compound; symmetry; system; functional; result
V2AgPd5; I4/mmm; on the lattice of V2NiPd5; WC; total magnetic moment per atom 0.42 μB/atom
Mg4O3S; I-42m; at 12 GPa; PBEsol; mean atomic volume 11.6 Å³ per atom
BaIr2Ni; No. 160; -; LDA; "DOS within ~0.2 eV of E_F 1.022 states/eV per atom; ⟨v_F⟩ 1.114 10⁵ m/s"
Cd4S2SeTe; No. 115; -; r2SCAN; mean atomic volume 28.5 Å³ per atom